First-principles data

| Compound | Space group | Case | Functional | Average electron effective mass [mₑ] |
|---|---|---|---|---|
| ordered MoS₀.₅Se₁.₅ | #156 | - | r2SCAN | 0.64 |
| Sn2GeSiO8 | C2 | -0.5% biaxial strain in the (001) plane | PBEsol | 0.46 |
| LiNaNb₂O₆ | #146 | - | WC | 1.46 |
| ordered GeS₀.₂₅Se₀.₇₅ | #9 | - | rev-vdW-DF2 | 0.25 |